First-principles data

| formula | space group | case | functional | remark | surface formation energy [J/m²] |
|---|---|---|---|---|---|
| intermetallic RuCuZn2(110) surface | Fm-3m, #225 | 4.2 Å film | r2SCAN meta-GGA | - | 1.52 |
| rubidium potassium cadmium arsenide (RbKCd2As2) | P-3m1, #164 | (11-20) facet, 4.5 Å film | GGA-PBEsol | - | 0.39 |
| potassium cadmium zinc arsenide (KCd2Zn2As3) | R-3m, #166 | (11-20) facet, 4.2 Å film | r2SCAN meta-GGA | - | 0.43 |
| calcium zinc phosphide (CaZnP) | C2/m, #12 | (110) facet, 14.9 Å film | AM05 | doubtful: it includes the strain energy of another functional's geometry | 1.24 |
| thallium copper hafnium selenide (Tl2Cu2HfSe4) | C2/m, #12 | (010) facet, 3.8 Å film | r2SCAN+rVV10+SOC | doubtful: it includes the strain energy of another functional's geometry | 0.43 |
| Mg7Sn | I4/mmm | (100) surface, 8.9 Å film | HSE06 hybrid DFT | doubtful: it includes the strain energy of another functional's geometry | 0.71 |
| magnesium zinc phosphide (MgZn2P2) | P-3m1, #164 | (11-20) facet, 3.9 Å film | MACE-MPA-0 (machine-learned potential) | - | 0.63 |
| intermetallic Fe2CoNi3(100) surface | Cmmm, #65 | 3.5 Å film | MACE-MPA-0 (machine-learned potential) | - | 2.15 |
| potassium cobalt chloride (KCoCl3) | P6_3/mmc, #194 | (10-10) facet, 17.7 Å film | GGA-PBEsol | - | 0.10 |
| intermetallic NbRh3(311) surface | Pm-3m, #221 | 3.5 Å film | HSE06 hybrid DFT | doubtful: it includes the strain energy of another functional's geometry | 2.87 |
| AuAsTe | P21/c | (100) surface, 12.3 Å film | GGA-PBEsol | - | 0.40 |
| Ta6W5Al | Immm | (001) surface, 20.5 Å film | r2SCAN meta-GGA | - | 3.15 |
| intermetallic Y3RhNi(010) surface | P2_1/m, #11 | 7.9 Å film | GGA-PBEsol | - | 1.28 |
| KCuFCl2 | I4/mcm | (100) surface, 3.5 Å film | GGA-PBEsol | - | 0.20 |
| Sc2SnN | P63/mmc | (11-20) surface, 8.2 Å film | SevenNet-0 (machine-learned potential) | - | 1.03 |
| Hg2As3Br(110) surface | C2/c, #15 | 12.1 Å film | GGA-PBEsol | - | 0.26 |
| yttrium ruthenium antimonide (YRuSb2) | P4/nmm, #129 | (100) facet, 13.0 Å film | GGA-PBEsol | - | 1.25 |
| intermetallic LiZrRhSn(110) surface | F-43m, #216 | 4.5 Å film | r2SCAN meta-GGA | - | 1.50 |
| Heusler HfNi2Al(110) surface | Fm-3m, #225 | 10.6 Å film | r2SCAN meta-GGA | doubtful: it includes the strain energy of another functional's geometry | 1.92 |
| Rh2AsBi(010) surface | P2_1/c, #14 | 9.8 Å film | PET-OMat-S (machine-learned potential) | - | 0.75 |
| AuAg5 | P-62m | (10-10) surface, 4.3 Å film | EAM (force field) | - | 1.06 |
| ScNiAlN | P4/nmm | (101) surface, 9.4 Å film | DFT-LDA | doubtful: it includes the strain energy of another functional's geometry | 1.86 |
| intermetallic VNi5(110) surface | C2/m, #12 | 6.3 Å film | HSE06 hybrid DFT | doubtful: it includes the strain energy of another functional's geometry | 2.60 |
| SrRu2SiP | I4mm | (100) surface, 6.2 Å film | r2SCAN meta-GGA | - | 1.84 |
| intermetallic PtCu(110) surface | Pmc2_1, #26 | 7.9 Å film | r2SCAN meta-GGA | - | 2.00 |
| hafnium titanium carbide (HfTi2C) | Cmmm, #65 | (100) facet, 4.6 Å film | r2SCAN+SOC | - | 1.95 |
| Y3Ru2Au | P4/mmm | (110) surface, 12.0 Å film | SevenNet-l3i5 (machine-learned potential) | - | 0.92 |
| intermetallic NbV4W5(110) surface | P4/mmm, #123 | 6.5 Å film | vdW-DF2 | doubtful: it includes the strain energy of another functional's geometry | 2.38 |
| Ga2SiS(110) surface | I-42d, #122 | 11.7 Å film | HSE06 hybrid DFT | - | 0.70 |
| Rh2O3(II)-type Ga2O3(100) surface | - | 11.0 Å film | HISS | doubtful: it includes the strain energy of another functional's geometry | 1.29 |
| intermetallic Fe8Al3(10-11) surface | R-3m, #166 | 10.3 Å film | r2SCAN meta-GGA | doubtful: it includes the strain energy of another functional's geometry | 2.33 |
| intermetallic La4YGa5(110) surface | P4/mmm, #123 | 10.3 Å film | r2SCAN meta-GGA | - | 0.92 |